optB88-vdW run on ordered Hf₀.₂₅Zr₀.₇₅S₁.₅Se₀.₅ (P3m1) finished: theoretical direct band gap = 0.676 eV
DFT-PBEsol run on cubic Na3SbSe4 (I-43m), at 4.5 GPa finished: theoretical direct band gap = 0.646 eV
HSE06+D3(BJ) run on C₁₂F₈N₄O₂ (C2/m) finished: theoretical direct band gap = 2.302 eV
DFT-HSE06 run on ZrNb₃O₆ (R-3) finished: theoretical direct band gap = 2.243 eV
HISS run on CH₄P₂O (P-42₁m), pressurized to 3 GPa finished: theoretical direct band gap = 3.044 eV, harmonic average of the effective mass of holes over crystal directions = 0.960 m0
HSE06+D3 run on oxalonitrile (Pbca), (001) in-plane biaxial strain of +2%, no out-of-plane cell relaxation finished: theoretical direct band gap = 6.298 eV
DFT-HSE06 run on Ba2SbBr (R-3m) finished: theoretical direct band gap = 1.689 eV, G_VRH = 11.77 GPa, VRH Young's modulus = 29.82 GPa, elastic constant C11 = 42.78 GPa, elastic constant C12 = 15.32 GPa, elastic constant C13 = 14.15 GPa
r2SCAN0 run on C₁₆H₁₀CdN₄O₂ (P-1) finished: theoretical direct band gap = 4.369 eV
r2SCAN+rVV10 run on C₅H₁₃N₃O₃ (P-1), (001)-plane biaxial strain: +1% finished: theoretical direct band gap = 4.199 eV
DFT-HSE06 run on SnCd₃STe₃ (P3m1), (11-20)-plane biaxial strain: -0.8% finished: theoretical direct band gap = 1.829 eV, ΔE vs. the undeformed cell = 0.790 meV per atom, mean in-plane stress σ_∥ (positive = tensile) = -0.380 GPa
HSE06+D3 run on CIN (Pmmn) finished: theoretical direct band gap = 5.447 eV
SCAN+rVV10 run on LaAlSe₂ (Cm) finished: theoretical direct band gap = 0.796 eV